compound  symmetry  case  theory  remark  result
ordered Mo0.75W0.25  Pm-3n  -  WC  -  DOS near EF (about ±0.4 eV) 0.636 states/eV per atom
ordered TiTa0.5Nb0.5Cu4  C2/m  biaxially strained by +2% in the (010) plane  PBEsol  -  DOS near EF (about ±0.4 eV) 0.442 states/eV per atom; E_strain 11.51 meV per atom; mean biaxial stress (tension positive) 6.925 GPa
Ga6Sb5N  P31m  -  HSE06  -  DOS near EF (about ±0.4 eV) 0.041 states/eV per atom
Al2Co intermetallic  P4/mmm  -  HSE06  -  DOS near EF (about ±0.4 eV) 0.274 states/eV per atom; arithmetic mean of the Voigt and Reuss shear moduli 74.97 GPa; modulus of elasticity (Hill average) 190.4 GPa; highest Gamma-point phonon wavenumber of the calculated cell 419.7 1/cm; ν (Hill average) 0.270; aggregate compressional wave velocity VP 7.406 km s⁻¹
ordered AlSb0.75As0.25  Pm-3m  -  LDA  doubtful  DOS near EF (about ±0.4 eV) 0.467 states/eV per atom
HfPt4Se9Te  P3m1  -  rMS-RPBEl  -  DOS near EF (about ±0.4 eV) 0.225 states/eV per atom
ordered GeS0.75Se0.25Te  P3m1  -  LDA  -  DOS near EF (about ±0.4 eV) 0.634 states/eV per atom
barium copper vanadium sulfide BaCu2VS4  I222  -  r²SCAN  -  DOS near EF (about ±0.4 eV) 0.224 states/eV per atom; electron spin polarization in an energy window around EF 86.41 %; highest Gamma-point phonon wavenumber of the calculated cell 427.3 1/cm; maximum local spin moment 1.011 μB
hafnium zirconium titanium nitride Hf2ZrTi3N6  C2/m  ε_[100] = +1.6%, uniaxial  PBEsol  -  DOS near EF (about ±0.4 eV) 0.384 states/eV per atom; E_strain 3.166 meV per atom; σ (uniaxial, tension positive) 6.091 GPa
Pd5PtCu2 intermetallic  I4/mmm  -  r²SCAN  -  DOS near EF (about ±0.4 eV) 0.902 states/eV per atom; highest Gamma-point phonon wavenumber of the calculated cell 257.3 1/cm; ΔE_mix vs. Pm-3m Pd3Cu and Pm-3m Pt3Cu -5.752 meV per atom
palladium indium antimonide Pd9InSb2  P-3m1  -  PBEsol  -  DOS near EF (about ±0.4 eV) 0.382 states/eV per atom; arithmetic mean of the Voigt and Reuss shear moduli 62.67 GPa; modulus of elasticity (Hill average) 168.1 GPa; elastic modulus C11 264.8 GPa; elastic modulus C12 136.3 GPa; elastic modulus C13 126.5 GPa
Ba3Lu2O7  I4/mmm  -  PBEsol  -  DOS near EF (about ±0.4 eV) 0.856 states/eV per atom
ScTi2Fe3 intermetallic  P4/mmm  -  HSE06  -  DOS near EF (about ±0.4 eV) 0.289 states/eV per atom
copper lead antimonide CuPbSb  P213  -  WC  -  DOS near EF (about ±0.4 eV) 0.541 states/eV per atom
zirconium titanium niobium nitride ZrTi4NbN6  P3m1  -  r²SCAN  -  DOS near EF (about ±0.4 eV) 0.414 states/eV per atom
Cd2Mn5Te7  R3m  on the lattice of Cd2Zn5Te7  PBEsol  -  DOS near EF (about ±0.4 eV) 0.526 states/eV per atom; electron spin polarization in an energy window around EF -58.16 %; maximum local spin moment 4.300 μB